Relaxed structures from a DFT study of the reaction In-O + HBr → In-Br + H-O of one molecule with one In-O bond in amorphous InGaZnO4

They can include metastable forms, forms that only their symmetry keeps from distorting, and reference structures, such as a clean host or a free molecule. Many lattices were held, and may come from another functional. Learned potentials proposed many of the starting structures, and made any amorphous part.

A cell of the film after the reaction (1 Br, 15 Ga, 1 H, 15 In, 60 O and 15 Zn atoms), relaxed in r2SCAN+rVV10:
107
Lattice="10.9419 -0.1545 -0.3054 -0.1543 10.8275 0.1585 -0.3011 0.157 10.7519" pbc="T T T"
Zn 6.928 0.837 -0.137
O 7.401 9.8 -0.016
In 5.329 5.471 0.055
O 1.894 9.411 0.214
O 0.32 3.464 0.563
O 2.228 5.582 0.628
Zn 5.575 8.647 0.579
In 10.138 1.321 0.809
O 8.692 7.346 0.893
Ga 2.864 10.792 0.967
O 2.948 1.907 1.172
O 4.358 7.096 1.198
O 4.566 10.244 1.275
O 6.326 1.776 1.402
Ga 4.728 2.721 1.415
O 9.075 3.108 1.547
Ga 8.359 9.109 1.495
O 9.785 10.257 1.656
Br 0.643 7.582 1.992
O 4.934 4.496 2.138
O 6.697 8.946 2.389
In 3.214 5.802 2.48
In 0.064 4.066 2.576
Ga 9.081 6.599 2.579
Zn 7.746 2.436 2.718
In 5.816 -0.005 2.785
O 2.029 10.537 2.799
O 0.203 1.928 3.118
O 7.34 6.228 3.058
In 2.373 1.808 3.187
O 4.495 1.696 3.326
O 2.086 4.137 3.36
O 10.091 5.33 3.41
O 9.283 8.285 3.38
O 7.69 0.596 3.45
Ga 6.015 5.002 3.625
In 0.049 9.815 3.558
Ga 6.522 7.801 3.821
O 2.686 7.2 4.026
Zn 2.969 9.206 3.954
O 6.913 3.499 4.087
H 1.717 7.122 4.066
O 5.154 6.585 4.153
O 4.834 9.428 4.422
In 10.738 1.822 4.925
O 9.786 10.512 5.047
In 5.452 2.359 5.063
O 4.503 4.234 5.112
O 2.037 1.893 5.238
Ga 8.167 0.427 5.259
Zn 10.208 5.573 5.342
Zn 9.346 8.572 5.336
O 1.441 9.47 5.266
O 8.78 2.22 5.386
In 2.418 4.032 5.548
O 7.407 8.143 5.463
O 6.261 0.527 5.74
Zn 4.039 6.715 5.677
O 0.273 4.048 5.864
O 8.334 5.334 6.027
O 10.47 7.289 6.276
Ga 4.939 9.786 6.27
Ga 8.173 3.572 6.471
O 2.358 5.953 6.476
In 1.834 0.269 6.582
Ga 7.362 6.751 6.695
O 3.744 8.275 6.826
O 3.898 0.205 6.935
O 6.461 3.054 6.98
In 1.591 7.92 6.967
Zn 5.13 4.481 7.1
O 5.646 6.306 7.173
O 8.332 0.223 7.312
O 0.273 1.531 7.306
O 3.487 3.55 7.507
Zn 6.643 1.178 7.621
Zn 0.175 3.486 7.722
O 5.982 9.175 7.721
O 9.237 3.324 8.007
O 1.344 9.662 8.174
Zn 9.636 1.283 8.324
Zn 2.63 5.21 8.318
O 8.164 7.295 8.285
Zn 10.15 7.312 8.397
Ga 4.918 7.725 8.429
In 7.768 9.419 8.801
Ga 3.846 10.658 8.932
Zn 4.04 2.52 9.023
O 1.04 6.897 9.033
O 5.442 1.051 9.061
O 1.282 4.07 9.117
O 3.8 6.379 9.21
O 9.797 9.098 9.192
O 2.804 0.982 9.608
O 3.986 8.993 9.6
Ga 0.407 10.181 9.71
O 9.645 5.66 9.884
O 8.371 1.691 9.983
O 6.111 7.461 10.011
O 0.081 1.081 10.118
In 8.63 3.767 10.104
Ga 7.84 6.632 10.093
Zn 1.518 2.508 10.305
O 6.994 4.991 10.27
Ga 0.504 5.312 10.321
O 4.339 3.674 10.477
In 2.472 7.683 10.497

A cell of the film after the reaction (1 Br, 15 Ga, 1 H, 15 In, 60 O and 15 Zn atoms), relaxed in r2SCAN+rVV10:
107
Lattice="11.1948 -0.2622 -0.1347 -0.2633 10.8024 -0.077 -0.1299 -0.0784 10.6733" pbc="T T T"
O 2.108 0.903 0.006
O 5.179 0.652 0.059
O -0.159 9.96 0.094
O 10.257 1.808 0.224
O 7.836 10.251 0.176
O 7.23 2.818 0.304
O 9.453 7.626 0.285
O 3.929 3.016 0.451
Ga 0.117 7.559 0.559
Zn 8.423 1.301 0.738
Zn 6.336 9.102 0.73
Ga 9.387 9.408 0.72
Zn 2.746 4.789 0.821
Ga 5.522 6.157 0.807
Ga 3.204 8.275 0.759
Zn 8.279 6.283 0.873
In 10.589 3.943 1.022
Zn 0.464 0.918 1.06
O 3.748 6.541 1.155
In 3.65 1.034 1.476
O 1.553 8.255 1.552
O 4.633 9.144 1.569
O 6.742 7.373 1.715
O 5.676 4.629 1.76
O -0.032 6.169 1.822
O 8.654 4.748 1.954
Ga 7.233 3.528 2.091
O 9.538 9.963 2.477
O 8.451 1.905 2.602
O 2.477 4.718 2.811
O 0.891 1.195 2.92
O 10.986 3.305 2.945
O 2.984 10.5 2.898
In 1.59 6.776 3.142
Zn 10.211 1.335 3.248
O 3.378 2.331 3.282
O 6.139 2.766 3.427
Ga 1.557 3.055 3.411
Ga 4.348 9.204 3.427
In 4.579 4.211 3.515
Ga 6.939 7.111 3.544
Zn 1.191 10.238 3.546
Zn 9.851 5.33 3.556
O 8.772 7.165 3.795
Ga 9.721 8.76 3.856
O 3.242 7.787 4.06
O 0.348 8.624 4.104
O 6.197 5.628 4.319
O 5.834 8.312 4.41
O 5.268 -0.112 4.527
Ga 3.877 1.058 4.588
In 7.739 2.163 4.615
O 0.384 5.975 4.704
O 8.882 4.171 4.889
O 9.892 1.53 5.204
O 1.258 3.067 5.301
O 2.335 0.071 5.38
O 3.698 4.835 5.374
O 9.402 9.587 5.469
Zn 10.446 3.31 5.644
In 4.331 6.936 5.69
Zn 0.47 7.719 5.882
O 7.618 0.593 6.014
In 1.669 4.983 6.022
In 7.423 5.165 6.008
In 6.074 9.753 6.032
O 3.992 2.06 6.149
O 6.645 3.154 6.245
Ga 2.575 9.694 6.642
Ga 9.515 0.44 6.711
O 2.239 6.849 6.658
O 10.034 6.973 6.7
In 1.96 1.683 6.763
O 4.215 8.886 6.817
Ga 9.017 8.447 6.879
In 4.704 3.84 7.027
O 5.597 5.87 7.003
O 7.194 8.237 7.062
O 1.016 9.022 7.386
Ga 6.974 1.78 7.514
O 0.018 4.329 7.485
O 0.24 1.21 7.944
O 8.797 1.883 7.927
O 8.072 5.452 7.947
O 6.257 0.138 8.105
O 2.966 0.204 8.114
O 2.489 3.262 8.091
O 9.17 9.894 8.063
H 1.771 3.919 8.234
In 10.127 5.663 8.319
Zn 6.457 6.905 8.469
Zn 1.969 7.412 8.508
O 5.868 2.974 8.671
In 10.502 2.537 8.94
Zn 7.395 9.761 8.859
In 4.364 10.021 9.018
Br 3.679 5.605 9.137
In 0.827 10.313 9.061
Zn 7.519 4.189 9.424
O 0.402 6.933 9.534
O 5.869 8.56 9.521
O 2.734 8.821 9.73
O 9.51 4.248 9.824
Zn 2.316 2.533 9.898
O 6.689 5.836 10.179
Ga 5.39 2.365 10.355
O 1.047 3.834 10.616

A cell of the film with the gas or its products, at a minimum along the reaction's path (1 Br, 15 Ga, 1 H, 15 In, 60 O and 15 Zn atoms), relaxed in r2SCAN+rVV10:
107
Lattice="10.9419 -0.1545 -0.3054 -0.1543 10.8275 0.1585 -0.3011 0.157 10.7519" pbc="T T T"
Zn 6.986 0.814 -0.111
O 7.378 9.712 0.123
In 5.102 5.419 0.184
O 1.636 9.303 0.369
O 0.375 3.798 0.603
Zn 5.59 8.558 0.639
O 9.131 7.511 0.84
O 1.309 6.46 0.936
In 10.265 1.099 0.953
Ga 2.873 10.69 0.991
O 4.103 7.049 1.133
O 7.763 5.392 1.204
O 2.873 1.777 1.263
O 6.205 1.798 1.341
H 8.068 4.463 1.308
O 4.591 10.169 1.261
Ga 4.573 2.687 1.501
O 9.098 2.969 1.469
O 10.026 9.976 1.537
Ga 8.409 9.102 1.708
In 0.364 8.43 2.002
O 4.769 4.493 2.112
O 6.674 8.771 2.424
Zn 7.719 2.348 2.649
In 0.037 4.087 2.638
In 2.893 6.096 2.58
Ga 8.672 6.431 2.638
O 2.033 10.355 2.703
In 5.631 10.779 2.926
O 0.228 1.993 3.118
In 2.294 1.46 3.249
O 9.459 8.095 3.219
O 7.746 0.463 3.28
O 4.441 1.638 3.347
O 2.054 4.307 3.347
O 9.974 5.35 3.366
O 1.717 7.614 3.383
Ga 5.753 4.993 3.653
O 7.116 6.309 3.673
O 6.814 3.497 3.862
O 4.604 6.607 3.964
Ga 6.081 7.877 3.953
Zn 2.786 9.103 4.012
O 4.712 9.359 4.353
Zn 10.406 8.848 4.766
In 10.768 1.721 4.971
In 5.515 2.319 4.983
Ga 8.189 0.371 5.189
O 8.771 2.237 5.223
O 4.572 4.253 5.157
O 9.772 10.595 5.169
O 2.073 1.879 5.251
Zn 10.246 5.623 5.292
In 2.427 4.014 5.45
O 1.485 9.484 5.466
O 6.306 0.413 5.579
O 6.789 8.276 5.661
Zn 4.224 6.543 5.839
O 0.289 4.014 5.866
O 10.581 7.379 6.127
O 8.441 5.368 6.191
Ga 5.175 9.59 6.249
Ga 8.279 3.544 6.432
O 2.437 5.913 6.421
In 2.03 0.246 6.65
Ga 7.432 6.845 6.713
O 6.531 2.964 6.766
O 4.087 0.111 6.92
In 1.72 7.88 6.921
O 3.902 8.173 6.87
Zn 5.211 4.338 7.192
O 5.726 6.223 7.243
O 8.244 0.268 7.291
O 0.44 1.457 7.398
Zn 6.56 1.156 7.545
O 3.505 3.438 7.533
Zn 0.293 3.423 7.741
O 9.332 3.109 7.935
O 5.9 9.305 8.044
Zn 10.175 7.835 8.065
Zn 9.731 1.058 8.282
Zn 2.67 5.095 8.252
O 8.216 7.501 8.332
O 1.593 9.574 8.273
Ga 4.99 7.622 8.514
In 7.823 9.559 8.917
O 9.95 9.603 8.944
Ga 4.091 10.492 8.901
O 0.852 7.017 8.976
O 5.455 1.089 9.098
Zn 3.897 2.372 9.128
O 1.186 4.299 9.158
O 3.705 6.338 9.222
Br 6.464 4.034 9.506
O 2.844 0.643 9.645
Ga 0.703 10.499 9.649
O 4.048 8.87 9.72
O 9.367 5.514 9.756
In 8.996 3.485 10.03
O 8.539 1.423 10.056
O 6.148 7.14 10.142
O 0.303 1.325 10.262
Ga 0.291 5.624 10.253
Ga 7.97 6.642 10.275
In 2.364 7.758 10.332
Zn 1.6 2.902 10.576
O 3.707 3.669 10.575

A cell of the film after the reaction (1 Br, 15 Ga, 1 H, 15 In, 60 O and 15 Zn atoms), relaxed in r2SCAN+rVV10:
107
Lattice="10.9419 -0.1545 -0.3054 -0.1543 10.8275 0.1585 -0.3011 0.157 10.7519" pbc="T T T"
Zn 6.974 0.829 -0.115
O 7.319 9.739 0.125
In 5.044 5.443 0.154
O 1.619 9.343 0.335
O 9.281 7.834 0.39
O 0.376 3.855 0.622
Zn 5.568 8.558 0.639
O 1.279 6.495 0.88
In 10.258 1.052 0.988
Ga 2.863 10.713 0.99
O 4.049 7.062 1.107
O 2.897 1.812 1.258
O 6.204 1.804 1.339
H 8.233 4.611 1.341
O 8.017 5.573 1.307
O 4.583 10.181 1.251
Ga 4.589 2.708 1.49
O 9.101 2.983 1.478
Ga 8.395 9.022 1.628
In 0.277 8.371 1.819
O 9.984 9.986 1.764
O 4.788 4.509 2.089
O 6.67 8.696 2.403
Zn 7.711 2.353 2.638
In 2.83 6.142 2.566
In 0.024 4.075 2.659
O 2.053 10.411 2.689
In 5.62 10.78 2.914
Ga 8.626 6.262 2.985
O 0.234 1.996 3.137
O 9.409 7.934 3.086
In 2.312 1.498 3.245
O 7.708 0.48 3.301
O 1.613 7.662 3.303
O 4.452 1.662 3.353
O 2.046 4.333 3.356
O 9.955 5.179 3.58
Ga 5.669 4.955 3.691
O 6.813 3.501 3.86
O 7.023 6.256 3.864
O 4.524 6.609 3.948
Ga 6.011 7.878 3.949
Zn 2.745 9.106 3.946
O 4.686 9.359 4.331
Zn 10.41 8.811 4.638
In 5.548 2.301 4.993
O 9.759 10.54 5.14
Ga 8.182 0.342 5.194
O 4.569 4.236 5.174
In -0.171 1.828 5.291
O 2.073 1.864 5.257
O 8.783 2.207 5.253
O 1.481 9.472 5.431
In 2.433 3.996 5.461
Zn 10.342 5.552 5.47
O 6.299 0.398 5.584
O 6.759 8.288 5.647
Zn 4.22 6.535 5.845
O 0.334 3.947 5.962
O 10.58 7.397 6.077
O 8.47 5.349 6.248
Ga 5.186 9.578 6.245
O 2.418 5.917 6.399
Ga 8.3 3.521 6.463
In 2.062 0.209 6.616
Ga 7.433 6.844 6.684
O 6.541 2.958 6.791
O 4.105 0.11 6.919
In 1.721 7.885 6.89
O 3.91 8.173 6.858
Zn 5.233 4.332 7.228
O 5.732 6.216 7.236
O 8.216 0.232 7.288
O 0.468 1.37 7.434
O 3.508 3.457 7.537
Zn 6.553 1.132 7.553
Zn 0.336 3.31 7.813
O 9.353 3.051 7.957
Zn 10.182 7.915 8.017
O 5.909 9.304 8.054
Zn 2.649 5.109 8.233
Zn 9.703 1.001 8.281
O 8.236 7.527 8.272
O 1.644 9.551 8.268
Ga 5.008 7.63 8.507
O 0.822 7.028 8.931
O 9.988 9.71 8.861
Ga 4.099 10.494 8.899
In 7.845 9.535 8.964
O 5.438 1.109 9.1
Zn 3.883 2.385 9.126
O 1.189 4.309 9.169
O 3.69 6.364 9.186
O 2.833 0.65 9.629
Br 6.49 4.045 9.585
Ga 0.754 10.58 9.598
O 9.344 5.483 9.704
O 4.06 8.875 9.722
In 9.025 3.452 10.046
O 8.548 1.392 10.084
O 6.171 7.115 10.148
Ga 0.261 5.645 10.213
Ga 8.028 6.686 10.248
O 0.321 1.357 10.322
In 2.336 7.801 10.273
Zn 1.592 2.946 10.619
O 3.705 3.692 10.56

A cell of the film after the reaction (1 Br, 15 Ga, 1 H, 15 In, 60 O and 15 Zn atoms), relaxed in r2SCAN+rVV10:
107
Lattice="10.7623 0.0658 0.0979 0.0632 10.8061 0.1781 0.0955 0.1814 10.9394" pbc="T T T"
In 9.849 1.911 0.223
In 1.497 4.442 0.319
O 8.643 0.115 0.53
Br 4.806 3.101 0.634
O 2.764 10.444 0.628
O 2.164 2.295 0.676
O 7.653 2.543 0.688
O 5.465 0.148 1.146
Ga 3.702 0.984 1.136
O 0.161 6.077 1.096
O 10.738 8.817 1.1
H 5.938 5.864 1.197
In 3.592 6.822 1.225
O 10.408 3.561 1.45
Ga 9.302 5.147 1.445
O 0.044 0.824 1.862
O 2.78 4.923 1.942
Zn 7.399 7.63 1.917
O 5.704 6.429 1.966
In 1.401 9.947 2.057
Ga 6.918 2.786 2.428
O 2.329 8.037 2.366
O 7.902 4.33 2.581
O 8.843 6.626 2.738
Zn 10.712 7.48 2.763
In 9.054 10.721 2.784
O 3.458 1.274 2.931
Zn 3.496 3.243 2.876
O 7.506 9.226 3.13
In 0.169 2.518 3.208
Zn 6.023 10.566 3.185
O 7.329 1.208 3.374
O 5.407 3.383 3.469
Zn 1.961 5.236 3.712
Zn 5.526 5.401 3.652
O 10.033 9.107 3.989
O 1.908 3.293 4.139
Ga 8.492 5.315 4.099
O 3.783 6.011 4.178
Zn 2.653 7.954 4.237
O 4.642 9.786 4.224
O 10.057 4.336 4.299
O 0.941 6.717 4.328
O 1.707 10.116 4.253
Ga 3.243 0.209 4.417
O 9.921 1.059 4.411
Ga 8.228 8.587 4.784
O 6.913 4.952 5.084
Zn 8.092 1.158 5.319
O 6.533 7.849 5.334
Ga 10.799 10.294 5.34
Zn 5.632 3.245 5.375
O 8.904 6.868 5.431
Ga 5.103 8.904 5.814
O 3.454 8.088 5.949
O 3.529 1.084 5.974
Zn 2.555 2.74 5.978
Zn 3.836 5.84 6.047
Ga 10.702 6.838 5.955
O 8.639 9.984 6.017
Zn 10.271 3.874 6.101
O 6.568 1.95 6.434
O 4.134 3.824 6.453
O 9.026 2.492 6.573
In 7.102 6.306 6.692
O 0.595 8.19 6.781
O 5.951 10.177 6.803
O 0.537 10.735 6.961
O 0.977 3.023 7.071
O 10.471 5.511 7.217
O 2.458 5.792 7.494
O 5.164 6.21 7.488
In 4.982 0.972 7.599
Ga 7.597 2.965 7.72
In 2.572 7.817 7.85
In 7.637 9.705 7.913
In 10.298 1.507 7.952
Ga 1.237 4.56 8.149
O 7.832 4.828 8.12
O 7.553 7.637 8.325
Ga 10.862 9.357 8.312
O 4.289 8.81 8.448
In 4.436 4.488 8.518
O 5.966 2.985 8.782
O 9.376 10.322 8.903
O 3.576 0.926 9.078
In 9.348 6.053 9.061
O 8.631 2.304 9.212
O 2.635 3.761 9.266
In 5.631 7.456 9.301
O 1.601 9.037 9.325
O 6.434 10.732 9.49
O 0.563 1.435 9.631
O 0.153 4.666 9.639
O 10.185 7.859 9.583
Ga 2.295 1.979 9.828
Zn 3.359 9.827 9.871
In 7.063 4.221 10.235
O 5.413 5.605 10.178
Zn 7.346 1.224 10.368
O 2.409 6.651 10.482
Ga 0.843 7.652 10.744
Zn 9.242 9.389 10.776
O 8.363 5.673 10.895
O 4.705 8.49 11.014
O 7.456 8.609 11.126
Ga 6.031 9.776 11.105

A cell of the film after the reaction (1 Br, 15 Ga, 1 H, 15 In, 60 O and 15 Zn atoms), relaxed in r2SCAN+rVV10:
107
Lattice="11.1948 -0.2622 -0.1347 -0.2633 10.8024 -0.077 -0.1299 -0.0784 10.6733" pbc="T T T"
O 5.056 0.537 -0.047
O 10.216 1.876 0.181
O 3.694 6.309 0.227
O 7.773 10.238 0.24
O 7.155 2.728 0.32
O 3.926 2.999 0.279
O -0.104 9.955 0.282
Ga 3.114 8.052 0.544
Ga 5.456 6.128 0.688
Zn 8.192 6.33 0.745
O 9.471 7.67 0.655
Zn 6.161 9.134 0.72
Zn 8.436 1.291 0.795
Zn 2.77 4.669 0.837
Ga 0.066 7.495 0.769
Ga 9.384 9.474 0.829
Zn 0.45 1.024 0.966
In 10.519 3.888 1.139
In 3.447 1.018 1.261
O 4.426 8.88 1.49
O 6.63 7.35 1.584
O 1.673 7.9 1.661
O 5.559 4.672 1.762
O 8.529 4.766 1.834
Ga 7.131 3.554 2.034
O -0.167 6.115 2.09
O 8.587 2.072 2.572
O 9.404 10.136 2.586
O 2.78 10.429 2.684
O 0.905 1.22 2.838
O 2.581 4.776 2.802
O 3.41 2.312 3.123
O -0.098 3.592 3.188
Zn 10.264 1.315 3.29
Ga 3.964 8.942 3.319
O 6.171 2.715 3.401
Ga 1.655 3.073 3.446
Zn 9.543 5.592 3.368
In 1.528 6.615 3.364
Ga 6.688 6.983 3.427
Zn 0.991 10.182 3.454
In 4.663 4.204 3.592
O 8.548 7.309 3.627
O 4.901 7.376 3.822
Ga 9.474 8.879 3.942
O 0.057 8.593 4.031
O 4.889 10.396 4.072
Ga 3.759 0.856 4.237
O 6.531 5.357 4.258
In 7.926 2.457 4.559
O 2.668 8.178 4.634
O 9.06 4.366 4.816
O 0.702 5.847 5.101
O 2.231 0.103 5.232
O 9.976 1.694 5.241
O 1.511 3.076 5.336
Zn 10.748 3.574 5.338
O 3.839 4.773 5.42
H 8.214 -0.029 5.585
O 9.364 9.781 5.608
O 7.519 0.677 5.703
Zn 0.206 7.591 5.775
Br 6.883 8.328 5.832
O 4.403 1.619 5.922
In 4.3 6.937 5.88
In 7.603 5.302 6.03
In 5.389 10.586 6.054
Ga 2.386 9.419 6.232
O 6.864 3.175 6.275
In 1.905 4.816 6.58
O 9.773 6.959 6.592
In 2.326 1.675 6.725
Ga 10.138 0.654 6.814
O 4.133 9.017 6.798
In 4.921 3.797 6.992
O 5.666 5.851 7.126
Ga 9.243 8.62 7.175
O 0.967 8.742 7.194
O 2.812 6.477 7.341
O -0.026 4.448 7.523
Ga 7.233 1.849 7.568
O 2.831 0.021 7.937
O 0.522 1.573 7.875
O 9.003 1.775 7.945
O 2.997 3.366 7.883
O 8.12 5.197 7.971
O 6.382 0.209 8.113
O 9.958 10.067 8.08
In 10.054 5.771 8.346
Zn 6.596 6.871 8.538
Zn 1.788 7.422 8.551
O 8.149 8.09 8.57
O 5.99 2.904 8.652
In 4.177 9.92 8.895
In 10.64 2.756 8.957
Zn 7.234 9.694 8.992
In 0.748 10.303 8.999
Zn 7.578 4.091 9.508
O 5.593 8.521 9.522
Zn 2.336 2.743 9.595
O 0.281 6.986 9.672
O 2.468 8.882 9.716
O 9.536 4.344 9.938
O 6.634 5.705 10.127
Ga 5.372 2.233 10.263
O 1.862 1.006 10.422
O 1.042 3.848 10.628

A cell of the film after the reaction (1 Br, 15 Ga, 1 H, 15 In, 60 O and 15 Zn atoms), relaxed in r2SCAN+rVV10:
107
Lattice="10.9419 -0.1545 -0.3054 -0.1543 10.8275 0.1585 -0.3011 0.157 10.7519" pbc="T T T"
Zn 6.897 0.867 -0.066
O 7.367 9.814 0.002
In 5.473 5.494 0.179
O 1.637 9.395 0.397
O 0.194 3.599 0.532
Zn 5.599 8.702 0.588
Ga 3.013 -0.024 0.858
O 1.815 5.977 0.912
In 10.035 1.186 0.953
O 8.809 7.275 0.965
O 2.918 1.943 1.21
O 4.535 7.092 1.182
O 4.57 10.266 1.305
O 6.242 1.852 1.437
Ga 8.319 9.053 1.426
Ga 4.634 2.79 1.533
O 8.974 2.99 1.542
O 9.861 10.023 1.521
O 4.836 4.557 2.219
In 0.566 8.975 2.322
O 6.751 8.97 2.445
In -0.102 4.045 2.537
In 3.232 6.121 2.511
O 2.44 8.098 2.523
Ga 8.919 6.57 2.73
In 5.804 0.045 2.808
Zn 7.681 2.489 2.825
O 1.955 10.624 2.765
O 2.075 3.968 2.987
In 2.276 1.764 3.239
O 0.117 1.989 3.152
O 7.154 6.353 3.184
O 9.944 8.028 3.283
O 4.433 1.706 3.392
O 9.771 5.121 3.421
O 7.685 0.619 3.461
Ga 5.881 5.051 3.697
H 1.988 4.436 3.838
Ga 6.22 7.919 3.9
Zn 2.881 9.238 4.018
O 4.818 6.596 4.129
O 6.805 3.565 4.154
O 4.804 9.398 4.411
Br 1.498 6.396 4.483
In 10.705 1.759 4.982
Zn 10.362 8.795 5.047
In 5.398 2.354 5.138
O 9.758 10.583 5.231
Ga 8.157 0.377 5.299
O 2.024 1.904 5.307
O 4.388 4.207 5.285
O 8.739 2.232 5.368
Zn 10.227 5.569 5.364
O 7.183 8.196 5.453
O 1.508 9.363 5.46
O 6.24 0.5 5.739
Zn 4.144 6.488 5.925
O 0.284 3.992 5.981
In 2.438 3.874 6.085
O 8.38 5.346 6.072
O 10.583 7.3 6.344
Ga 4.976 9.728 6.288
Ga 8.191 3.572 6.483
In 1.817 0.2 6.598
Ga 7.43 6.831 6.64
O 3.9 0.163 6.927
O 3.841 8.192 6.873
O 6.495 3.016 7.011
O 2.609 5.791 6.967
In 1.733 7.788 7.166
Zn 5.23 4.417 7.322
O 5.744 6.247 7.263
O 8.274 0.272 7.37
O 0.319 1.502 7.43
Zn 6.572 1.152 7.659
O 3.656 3.358 7.763
O 5.932 9.239 7.837
Zn 0.149 3.463 7.855
O 9.217 3.288 8.048
O 8.185 7.372 8.256
Zn 10.165 7.448 8.321
O 1.512 9.663 8.319
Zn 9.601 1.256 8.389
Ga 4.982 7.706 8.518
Zn 2.916 4.978 8.754
In 7.769 9.445 8.807
Ga 3.791 10.587 8.909
O 5.407 0.968 9.13
O 1.292 4.107 9.227
O 1.033 6.997 9.161
O 9.818 9.211 9.174
Zn 4.053 2.364 9.347
O 3.879 6.413 9.4
O 2.763 0.841 9.737
O 3.967 8.972 9.687
Ga 0.433 10.301 9.696
O 9.598 5.689 9.782
O 8.353 1.637 10.042
O 6.235 7.5 10.039
In 8.671 3.723 10.136
Ga 7.924 6.621 10.061
O 0.058 1.142 10.239
O 7.042 4.979 10.304
Ga 0.461 5.457 10.322
Zn 1.402 2.585 10.483
O 4.213 3.784 10.571
In 2.482 7.76 10.632
